Calculated properties

amorphous Al2O3 with 7.2 F per nm², surface Al atom (bonded to 2 F and 2 O; 2.4 Å below the surface's top heavy atom) / r²SCAN on r²SCAN+rVV10 geometries (remark: one small patch, and a learned potential made the glass; the surface is metastable, as it has a lower form) / Bader charge on Al in the ground state: 2.50 e / QTAIM charge of Al in the presence of the core hole, including the hole's charge: 3.01 e
bare NiAl(110) surface, surface Al atom (bonded to 6 Ni and 4 Al, and to As of the adsorbate; level with the adsorbate-free surface's top heavy atom; one of 2 alike) beside reacted AsH3 (split into AsH (on Al and Ni) and 2 × H (on Ni)), areal coverage of 1.08 per square nanometer / r²SCAN on r²SCAN+rVV10 geometries (remark: other products may be lower) / Bader charge on Al in the ground state: 1.69 e / QTAIM charge of Al in the presence of the core hole, including the hole's charge: 0.15 e
bare AlN(10-10) surface, surface Al atom (bonded to 3 N, and to O of the adsorbate; 0.1 Å below the adsorbate-free surface's top heavy atom) beside intact adsorbed H2O2, areal coverage of 1.08 per square nanometer / r²SCAN on r²SCAN+rVV10 geometries (remark: at best metastable, as a reacted form is lower) / Bader charge on Al in the ground state: 2.41 e / QTAIM charge of Al in the presence of the core hole, including the hole's charge: 2.72 e
TiN(001)/a-Al2O3/TiN(001) MIM structure with 5.2 added oxygen atoms per nm², Al atom (bonded to 3 O at 1.72 to 1.77 Å and 1 N at 1.88 Å; bonded to the added N; 2.6 Å into the amorphous Al2O3 from the electrode's outer plane) at interstitial N (1.0 Å outside the electrode's outer plane) in a stack / r²SCAN (remark: one small model of the interface; the stack has a lower, rebuilt form; includes a wider rearrangement of the stack; atoms move off their sites) / Bader charge on Al in the ground state: 2.57 e / number of extra electrons on the core-ionised atom in bands within approximately 1 eV of the Fermi level: 0.00
Al(111) (clean surface), surface Al atom (bonded to 9 Al, and to Cl of the adsorbate; 0.1 Å above the adsorbate-free surface's top heavy atom) beside reacted SiCl4 (split into Cl3Si (on Al) and Cl (on Al)), areal coverage of 0.91 per square nanometer / r²SCAN on r²SCAN+rVV10 geometries (remark: other products may be lower) / Bader charge on Al in the ground state: 0.33 e / QTAIM charge of Al in the presence of the core hole, including the hole's charge: -0.98 e
bare RuAl(110) surface, surface Al atom (bonded to 6 Ru and 4 Al, and to Al of the adsorbate; 0.1 Å below the adsorbate-free surface's top heavy atom) beside intact adsorbed Al(NMe2)3, areal coverage of 1.00 per square nanometer / r²SCAN on r²SCAN+rVV10 geometries / Bader charge on Al in the ground state: 1.77 e / QTAIM charge of Al in the presence of the core hole, including the hole's charge: 0.14 e